DFT results

Pt3TeSSe4 (space group P3m1, trigonal), Bi-for-Se substitution (Bi_{Se}) (site 4 of 4), substituted fraction x = 1/16 / PET-OMat-S (machine-learned potential) (remark: doubtful: it includes the strain energy of another functional's geometry) / substitution energy E_sub 0.3 eV